Computed values

CsAu3 (I4122), element: Au by r2SCAN -> mean screening shift of Au 4f7/2 0.30 eV